With r²SCAN, we obtain for orthorhombic AlAu3Ni4 (Fmmm) (remark: doubtful: the average over energy may be far from the value at the Fermi level itself, and can even change the other way) a N(E) within ~0.4 eV of E_F of 0.801 states/eV per atom.
With rVV10, we obtain for a sheet of ScTaO4 (P2/m) (2 layers) an E_vac − E_CBM of 4.74 eV.
Calculations on Mg4Au2Sn (R-3m) with HSE06 yield a N(E) within ~0.4 eV of E_F of 0.284 states/eV per atom.
Calculations on a gold-on-cobalt substitution in orthorhombic AgCoNbRu (Pmmm) (site fraction 1/8) with r²SCAN yield a N(E) within ~0.4 eV of E_F of 0.565 states/eV per atom, an electron spin polarization in an energy window around E_F of -15.04 %, a cell spin magnetic moment of 6.699 μ_B and a maximum local spin moment of 1.644 μ_B.
With r²SCAN, we obtain for neutral boron in an interstitial position in monoclinic Co7Ge2PdSi2 (Pm) (vs. pure elements, 24 atoms/cell) a ΔE_f of 1.26 eV.
With vdW-DF-cx, we obtain for a (100) slab of monoclinic Al3Ga2Mg2 (C2/m) (t_film = 9.5 Å) a vacuum work function of 3.78 eV.
Calculations on the (0001) surface of La2Pd6B (R-3m) (5.1 Å film) with HSEsol yield a N(E) within ~0.2 eV of E_F of 0.315 states/eV per atom.
With OFR2, we obtain for rhombohedral Pt3Ti2Zn2 (R-3m) (remark: doubtful: it includes the strain energy of another functional's geometry) a formation enthalpy of -0.72 eV per atom.